First-principles data

| crystal | space group | system | theory | average distance from Nb to its 4 nearest neighbors [Å] |
|---|---|---|---|---|
| orthorhombic In$_2$NbVO$_8$ | Amm2 | superlattice with 1/1 periodicity | DFT (r2SCAN) | 1.848 |